{"formula": "HfO2 (monoclinic, (010) orientation) between TiN(001) electrode layers", "case": "O atom (bonded to 2 Hf at 2.01 to 2.04 Å and 1 Ti at 2.14 Å; 3.0 Å from the defect's centre; 2.1 Å into the monoclinic HfO2(010) from the electrode's outer plane) at Al on Hf's site (3.3 Å into the monoclinic HfO2(010) from the electrode's outer plane) in a stack", "xc": "PBEsol ΔSCF on r²SCAN geometries", "remark": "atoms' shifts narrowly missed their lab check; one small model of the interface; the stack has a lower, rebuilt form", "O 1s BE shift vs. the same atom without the defect [eV]": -0.71, "ΔE_B^initial(O 1s) vs. the same atom without the defect [eV]": -0.62, "core-hole screening contribution to the O 1s shift with respect to the same atom in the absence of the defect [eV]": -0.09}
{"formula": "Si dangling bond (backed by two O and one Si) with As in place of the Si near the interface of SiO2 on Si0.75Ge0.25(110) strained to Si", "case": "1.4 Å into the amorphous SiO2 from interface 1", "xc": "r²SCAN", "remark": "one site in one model; shallow levels aren't counted", "q (E_VBM ≤ E_F ≤ E_CBM, Si0.75Ge0.25) [e]": 0.00}
{"formula": "F-43m GaAs with [P_As] = 1.4×10²¹ cm⁻³ (6.25% of As sites)", "case": "periodic array of neutral dopants, at the undoped r2SCAN lattice, no spin-orbit coupling", "xc": "r²SCAN", "remark": "not checked against measurements", "number of delocalized host-band carriers per dopant atom": 0.00}
{"formula": "Si(100)-(2×1) surface with every surface dimer terminated by one F per atom", "case": "etch step F(g) → F (on the site's own Si), with the surface's Ge-Si (the named bond) parted (the first reaction of F• near the Si-Ge back bond of (*Ge)2(*SiF)SiF; Ge in place of two of the site's Si neighbours), 1.18 nm² cell", "xc": "rev-vdW-DF2//r²SCAN+rVV10", "remark": "r2SCAN+rVV10 missed its lab check on barriers; a barrierless path may exist; a lower path may exist; another bond may react more easily; semilocal DFT tends to lower or remove radicals' barriers; the etchant has already bound at the start; the path was followed in a higher electronic state; the saddle may be that of another motion", "transition-state energy relative to the initial state of the path [eV]": 0.09, "energy of the TS referenced to the separated reactants [eV]": -2.83}
{"formula": "β-Si3N4(0001) with 6.0 NH2/nm² and 6.0 NH/nm²", "case": "band of the umbrella of CH3 bonded to N (2 modes per cell) at the reacting site before the step N-Hf(NH2)(NEtMe)2* + NH3 → N-Hf(NH2)2(NEtMe)* + HNEtMe (earlier: Hf(NEtMe)4 binds at N-H and loses NEtMe as HNEtMe, then NH3 replaces the grafted group's NEtMe with NH2, releasing HNEtMe), 1.5 nm² cell", "xc": "PBEsol", "remark": "such values missed their lab check in r2SCAN+rVV10", "harmonic vibrational frequency (intensity-weighted average) [1/cm]": 1368}
{"formula": "the reaction CH3N(CH3)CH2CH2* → CH3N(CH3)CHCH2* + H* on Al-terminated Ni2Al3(10-11)", "xc": "rev-vdW-DF2", "remark": "not checked against measurements", "ΔE_rxn (species adsorbed separately) [eV]": -0.06}
{"formula": "β-gallium oxide", "case": "Zn_Ga–N_O, charge 0, on the O site with 3 Ga at 1.84 to 1.94 Å and the Ga site with 4 O at 1.84 to 1.87 Å", "xc": "r²SCAN", "Bader charge of one O atom 2.1 Å from the defect center [e]": -0.94, "Bader charge of one O atom 2.3 Å from the defect center [e]": -1.29, "Bader charge of one Ga atom 2.3 Å from the defect center [e]": 1.84, "Bader charge of one O atom 2.4 Å from the defect center [e]": -1.29, "Bader charge of one Ga atom 2.6 Å from the defect center [e]": 1.94, "Bader charge of one O atom 2.6 Å from the defect center [e]": -1.28}
{"formula": "clean (0001) surface of cobalt", "case": "C atom (in CO; bonded to O, and to 3 Co of the surface) of reacted COS (split into CO (on Co) and S (on Co)), coverage 1.19 per nm²", "xc": "RPBE ΔSCF on r²SCAN+rVV10 geometries", "remark": "not checked against measurements; other products may be lower", "C 1s BE shift (adsorbate-free surface WF added, ref. C bound to O and S in COS gas) [eV]": -5.12}
{"formula": "cluster of 4 W atoms on the bare monoclinic ZrO2(-111) surface", "case": "lowest form found, unreacted with the surface", "xc": "rev-vdW-DF2", "remark": "the same calculation in r2SCAN+rVV10 missed its lab check", "excess energy per atom relative to the bulk metal [eV]": 3.02, "E_b/n relative to isolated gas-phase atoms (positive = bound) [eV]": 5.71}
{"formula": "the reaction PH* → H* + P* on Co/Si-terminated CoSi2(110)", "xc": "optB88-vdW//rev-vdW-DF2", "remark": "the same calculation in rev-vdW-DF2 missed its lab check", "transition-state energy relative to the adsorbed reactant [eV]": 0.25}
{"formula": "hafnium oxide", "sg": "#29", "case": "Ti_Hf center, charge +2, spin 1, about C1 symmetry, nucleus: O with 1 Ti at 2.07 Å, 2 Hf at 2.14 to 2.31 Å and 1 O at 2.24 Å, 2.62 Å from the atom with the most spin", "xc": "HSE06", "remark": "a lower, rearranged state exists; the electron may be partly the host's own", "¹⁷O principal hyperfine coupling constant (smallest in magnitude) [MHz]": 1.24, "¹⁷O principal hyperfine coupling constant (middle by magnitude) [MHz]": 9.26, "principal component of A(¹⁷O) with the largest absolute value [MHz]": -111, "core spin-polarisation contribution to A_iso(¹⁷O) [MHz]": 36.7}
{"formula": "bare MgO(100)", "case": "surface Mg atom (bonded to 3 O, and to Cl of the adsorbate; 0.4 Å above the adsorbate-free surface's top heavy atom) beside the adsorbed product of the step TiCl4 → TiCl3* + Cl*, coverage 0.71 per nm²", "xc": "HSE06 ΔSCF on r²SCAN+rVV10 geometries", "remark": "its lab check passed, but had no case like this; the product may have lower forms", "Mg 2p3/2 core-level shift with respect to the substrate line [eV]": 0.57}
{"formula": "hydrogen-terminated Si0.5Ge0.5(100) (2×1 reconstruction, one hydrogen atom at each end of every dimer)", "case": "band of the scissor of CH2 bonded to C and N (mixed with the antisymmetric deformation of CH3 bonded to C; 2 modes per cell) at the reacting site after the step Si-H* + Hf(NEtMe)4 → Si-Hf(NEtMe)3* + HNEtMe, 1.2 nm² cell", "xc": "r²SCAN+rVV10", "remark": "not checked against measurements; one random arrangement of the alloy; the product may have lower forms", "absolute IR intensity A per cell (E-field perpendicular to the surface) [km/mol]": 0.3}
{"formula": "the reaction H2* → 2 H* on Al-terminated Al3Ta(110) precovered with 17.2 Al per nm²", "case": "1.4 nm² cell", "xc": "r²SCAN+rVV10//rev-vdW-DF2", "remark": "the same calculation in rev-vdW-DF2 missed its lab check on clean surfaces' barriers", "E_a of the reverse step, with the products adsorbed apart as the reference [eV]": 1.31, "transition-state energy referenced to the vapour-phase reactant [eV]": 1.15, "E_TS(covered) − E_TS(clean), both relative to the gas phase [eV]": 0.19}
{"formula": "(110)-oriented germanium in which every top surface atom carries one H atom", "case": "etch step (*Ge)(*GeH)GeI2 + HI(g) → (*Ge)GeI3 + *GeH2 (HI breaking the Ge-Ge chain bond; once the site has reacted with 1 HI), 1.36 nm² cell", "xc": "HSE06-D3(BJ)//r²SCAN+rVV10", "remark": "r2SCAN+rVV10 missed its lab check on barriers; a higher saddle may lie on the way; a lower path may exist; other bonds change too; the saddle covers only a later part of the step; the saddle covers only part of the step", "E_a,rev [eV]": 2.37}
{"formula": "amorphous InGaZnO4 with 6.9 OH per nm²", "case": "band of the Ga-O stretch of OH bonded to Ga and In (one mode per cell) at the reacting site after the step O-SiH2(NHtBu)* + H2O → O-SiH2(OH)* + tBuNH2 (earlier: SiH2(NHtBu)2 binds at O-H and loses NHtBu as tBuNH2), 1.2 nm² cell", "xc": "PBEsol", "remark": "not checked against measurements; one small patch, and a learned potential made the glass; the product may have lower forms", "absolute IR intensity A per cell (E-field perpendicular to the surface) [km/mol]": 1.7}
{"formula": "reaction Al(CH3)3F* + ZrF3* → Al(CH3)2F* + Zr(CH3)F3* on Al-terminated D023-ZrAl3(110)", "xc": "harmonic transition-state theory on r²SCAN+rVV10//rev-vdW-DF2", "remark": "the same calculation in rev-vdW-DF2 missed its lab check on barriers; the saddle is only one stage's, and another may be higher; DFT didn't follow the whole path", "log₁₀(k_1/s⁻¹), forward step, per site with θ = 1 for each adsorbed reactant, T = 200 °C": 8.7, "log₁₀(k_1/s⁻¹), forward step, per site with θ = 1 for each adsorbed reactant, T = 300 °C": 9.5, "log₁₀(k_1/s⁻¹), forward step, per site with θ = 1 for each adsorbed reactant, T = 400 °C": 10.0, "log₁₀(k_−1/s⁻¹), reverse step, per site with θ = 1 for each reacting adsorbate, T = 300 °C": 0.4}
{"formula": "HZO", "sg": "#7", "case": "N_O–Mg_Hf, polar orthorhombic phase, Hf and Zr in alternate (001) planes, charge +2, spin 1/2, on the O site with 2 Hf and 1 Zr at a mean 2.11 Å, about C1 symmetry, nucleus: O with 1 N at 1.34 Å, 1 Mg at 2.09 Å, 1 Zr at 2.39 Å and 1 Hf at 2.89 Å, 1.34 Å from the atom with the most spin", "xc": "HSE06", "spin-up minus spin-down p occupation in the atom's PAW sphere [electrons]": 0.156}
{"formula": "a parallel bilayer of CdI2-type ZnCl2 in AbC CaB stacking", "case": "sites lettered from the bottom, anions in capitals", "xc": "LDA", "remark": "not checked against measurements", "E_rel (reference: AbC AbC stacking) [meV per unit cell]": 34.90, "van der Waals gap (distance between facing atomic planes) [Å]": 3.568}
{"formula": "zinc-blende boron phosphide", "case": "Nb_B center, with the pure elements as reservoirs", "xc": "HSE06", "remark": "a hybrid suits this metal reservoir poorly; not checked against measurements", "formation energy (E_F = E_g/2) [eV]": 5.21, "lowest-formation-energy charge state at midgap [e]": 0.00, "charge-state +2 formation energy (E_F at the VB maximum) [eV]": 4.18, "charge-state +1 formation energy (E_F at the VB maximum) [eV]": 4.60, "charge-state 0 formation energy (E_F at the VB maximum) [eV]": 5.21}
{"formula": "O vacancy with added H near the interface of orthorhombic HfO2(100) on amorphous SiO2", "case": "0.7 Å into the orthorhombic HfO2 from interface 1", "xc": "r²SCAN", "remark": "one site in one model; the defect moves or rebonds away from this site; the passivant doesn't stay bonded at the defect; its depth differs with its charge; not checked against measurements", "passivation energy ΔE_pass relative to gas-phase H2 (negative = exothermic), E_F at midgap of orthorhombic HfO2 [eV]": -0.09}
{"formula": "shorted MFM stack of RuAl(110)/o-Hf0.5Zr0.5O2(001) (Pca21)/RuAl(110)", "case": "8 cation planes thick, ordered alloy, CsCl-type RuAl strained to fit the film, abrupt single-domain model, polarization counted from cubic fluorite, with 1 O removed for each outermost cation at its top interface, polarized away from the top interface", "xc": "HSE06 band edges on the r²SCAN+rVV10 line-up", "remark": "this method missed its lab check", "electron barrier Φ_e at the interface with negative bound polarization charge [eV]": 1.92, "conduction-band offset from the electrode Fermi level (P toward the interface) [eV]": 2.19, "hole Schottky barrier height with polarization pointing away from the interface [eV]": 3.87, "p-type SBH (polarization into the interface) [eV]": 3.60}
{"formula": "amorphous In-Ga-Zn oxide (In:Ga:Zn = 3:2:1)", "case": "Zn atom (neighbours O at 1.98, 2.01, 2.09 and 2.28 Å; H at 1.74 Å; nearest metal Ga at 3.19 Å; 1.74 Å from the defect) at an O vacancy with one H 2.8 Å away (charge 0; as H on metal; the missing O was bonded to 1 In, 1 Ga and 2 Zn; the metals nearest to the vacant site are Ga at 2.0 Å, In at 2.0 Å, Zn at 2.2 Å, Zn at 2.5 Å and In at 3.6 Å)", "xc": "r²SCAN", "remark": "a learned potential made the glass; it may ionize in a larger cell; this form is never the stable one in HSE06", "integrated s spin density within the atom's PAW sphere [electrons]": -0.004, "on-site p spin magnetisation within the PAW radius [electrons]": 0.001, "atomic d spin population ρ_d within the PAW radius [electrons]": 0.012}
{"formula": "•GeO_3 dangling-bond defect in the near-interface region of a nitrided GeO2/Ge(001) stack", "case": "5.1 Å into the amorphous GeO2 from interface 1, total charge 0, reaction: Ge• + H2O → Ge-OH + H", "xc": "HSE06", "remark": "one path at one site in one model; the released atom ends up bonded, not free; an end point may not be fully relaxed; not checked against measurements", "ΔE_IS vs. DB⁰ + H2O(g) [eV]": -0.13}
{"formula": "alpha-alumina", "sg": "#167", "case": "H_i–Hf_Al, net spin 1 μB at charge +1 and 0 μB at charge 0", "xc": "r²SCAN", "remark": "one charge is never the lowest (negative U); such values missed their lab check", "emission linewidth at 0 K for electron capture by the +1 charge state [eV]": 0.76}
{"formula": "saddle point for the gas-phase MoCl5 + PH3 → Mo(PH2)Cl4 + HCl protonolysis reaction", "case": "doublet path", "xc": "ωB97X-D3(BJ)", "Mo-Cl distance (breaking bond) [Å]": 2.63, "MBO of the breaking Mo–Cl bond": 0.55, "H-P distance (breaking bond) [Å]": 1.72, "MBO of the breaking H–P bond": 0.41, "length of the developing molybdenum–phosphorus bond [Å]": 2.51, "Mayer bond order of the forming Mo-P bond": 0.91}
{"formula": "a single Nb adatom on Rh(100)", "xc": "transition-state theory on PBEsol with r²SCAN+rVV10's prefactor", "remark": "the same calculation in r2SCAN+rVV10 missed its lab check on barriers; the adatom is metastable, as it's lower once it enters or rearranges the surface; the prefactor is assumed, and may be tenfold off", "exchange rate per path with a surface atom at 25 °C [s⁻¹]": 1.2e-09, "exchange rate per path with a surface atom at 100 °C [s⁻¹]": 2.2e-05, "exchange rate per path with a surface atom at 250 °C [s⁻¹]": 1.7, "exchange rate per path with a surface atom at 400 °C [s⁻¹]": 840}
{"formula": "a-In-Ga-O (cation ratio In:Ga = 1:5)", "case": "O atom (of a hydroxyl; neighbours Ga at 2.00 Å (which has 5 O), In at 2.17 Å (6 O), In at 2.43 Å (5 O); H at 0.981 Å; 0.98 Å from the defect) at an O vacancy holding two H (charge +2; as one H on metal and a hydroxyl; the missing O was bonded to 3 Ga; nearest metals Ga at 1.9 Å, Ga at 2.2 Å, Ga at 2.3 Å, In at 3.5 Å and Ga at 3.7 Å)", "xc": "r²SCAN", "remark": "such values missed their lab check; a learned potential made the glass", "electric quadrupole coupling constant C_Q of the O-17 nucleus [MHz]": 5.20, "quadrupolar asymmetry": 0.75}
{"formula": "saturated GaN(10-10) with one Ga–NH2 bond per topmost Ga and one N–H bond per topmost N", "case": "band of the N-H stretch of weakly hydrogen-bonded NH bonded to three Ga (one mode per cell) at the reacting site after the step N-H* + HfCl4 → N-HfCl3* + HCl, 1.0 nm² cell", "xc": "r²SCAN+rVV10", "remark": "the product may have lower forms", "band position (harmonic approximation) [1/cm]": 3351, "harmonic wavenumber with deuterium substituted for hydrogen [1/cm]": 2448}
{"formula": "α-cristobalite SiO2(101) slab bearing 4.9 single silanols (≡Si-OH) per square nanometer of surface", "case": "band of the antisymmetric C-H stretch of CH3 bonded to O (6 modes per cell) at the reacting site after the step Hf-O-H* + Ti(OMe)4 → Hf-O-Ti(OMe)3* + MeOH (earlier: HfCl4 binds at O-H and loses Cl as HCl, then H2O replaces the grafted group's Cl with OH, releasing HCl (three times)), 1.6 nm² cell", "xc": "PBEsol", "remark": "not checked against measurements; the product may have lower forms", "absolute IR intensity A per cell (E-field perpendicular to the surface) [km/mol]": 18}
{"formula": "argutite (germanium dioxide)", "case": "V_Ge–As_Ge, charge -2, spin 1/2, about C1 symmetry, nucleus: As with 6 O at 1.71 to 1.93 Å, part of the defect, 4.41 Å from the atom with the most spin", "xc": "r²SCAN on HSE06 geometries", "⁷⁵As nuclear quadrupole coupling constant [MHz]": 72.1, "atomic spin population (Voronoi partitioning) [electrons]": 0.000}
{"formula": "Li substituting for Ir in amorphous Ir45Ta55", "case": "mean over sites", "xc": "r²SCAN", "remark": "not checked against measurements; a learned potential made the glass; only 2 sites gave a value", "substitutional formation energy referenced to bulk Li and bulk Ir [eV]": 1.27}